First-principles data

* KRhTe2 in P-3m1: SCAN+rVV10 theoretical band gap 0.57 eV